Simulation summary

cubic Cs$_{2}$RbTlBr$_{6}$ (space group Fm$\bar{3}$m) was studied in r2SCAN+rVV10, where its magnetic moment equals 0.00 μB/atom. Within r2SCAN+U, Cs2NaMnF6 (space group I4/mmm) (remark: the magnetic order is undecided) is found to have a magnetic moment of 0.40 μB/atom. Within r2SCAN, rhombohedral europium orthoniobate (space group R$\bar{3}$m) (remark: the magnetic order is undecided) is found to have a magnetic moment of 1.00 μB/atom. Within r2SCAN, U5C2S2 (space group R-3m) (remark: the magnetic order is undecided) is found to have a magnetic moment of 0.00 μB/atom. orthorhombic LiBaSmSe$_{3}$ (space group Cmcm) was studied in PBE (remark: 4f moments left out), where its magnetic moment equals 0.00 μB/atom. Within PBE, tetragonal Gd$_{2}$ScCu (space group I4/mmm) is found to have a magnetic moment of 0.00 μB/atom. orthorhombic Ti$_{5}$CuP$_{3}$ (space group Amm2) was studied in PBEsol, where its magnetic moment equals 0.00 μB/atom. trigonal Cs$_{2}$NbVBr$_{6}$ (space group P$\bar{3}$m1) was studied in r2SCAN+rVV10, where its magnetic moment equals 0.60 μB/atom.